Simulation summary

compound  system  theory  remark  result
hydrogen-passivated Ge(100)-2×1 surface with one hydrogen atom on each dimer atom  etch step F2(g) → F (on a further Ge) + F (on the site's neighbour H), with the surface's Ge-H (the named bond) parted, which frees HF (the first reaction of F2 near the Ge-H end group's bond of (*Ge)2(*GeH)GeH), simulation cell of 1.28 nm²  HSE06-D3(BJ)//r2SCAN+rVV10  its k-points omit Γ, so the gap may be too wide  theoretical electronic band gap of the thin slab prior to the step, with surface states included 1.74 eV; highest occupied level of the slab relative to the vacuum level before reaction -5.11 eV; slab conduction band minimum (CBM) including surface states, relative to vacuum, before reaction -3.36 eV; theoretical post-reaction thin-slab bandgap (products adsorbed, surface states included) 1.06 eV
bare AlN(10-10)  etch step *Al + *NH2 + HCl(g) → *Al-Cl + NH3(g) (HCl turning NH2 into NH3; once the site has reacted with 2 HCl), 0.93 nm² cell  HSE06-D3(BJ)//r2SCAN+rVV10  -  theoretical electronic band gap of the thin slab prior to the step, with surface states included 3.99 eV; highest occupied level of the slab relative to the vacuum level before reaction -7.36 eV; slab conduction band minimum (CBM) including surface states, relative to vacuum, before reaction -3.37 eV; theoretical thin-slab band gap including surface states after the reaction step and removal of any gaseous product 3.95 eV; vacuum-referenced energy of the slab's highest occupied state after reaction and desorption of any volatile product -7.76 eV; position of the slab's lowest empty electronic level after the step and loss of any gaseous product (vacuum level set to zero) -3.80 eV